DFT results

OH-terminated α-cristobalite SiO2(101) bearing 4.9 single Si–OH groups per square nanometer, Si atom (in a molecule with no bond to the surface; bonded to O and 3 C) of intact adsorbed SiMe3(OH), coverage 0.61 per nm² by r2SCAN ΔSCF on r2SCAN+rVV10 geometries (remark: not checked against measurements) => core-level Si 2p3/2 binding-energy shift (relative to Si bonded to O and 3 C in gaseous SiMe3(OH)) 0.15 eV, initial-state part of the Si 2p3/2 shift (relative to Si bonded to O and 3 C in gaseous SiMe3(OH)) 0.78 eV, final-state (screening) part of the Si 2p3/2 shift (relative to Si bonded to O and 3 C in gaseous SiMe3(OH)) -0.63 eV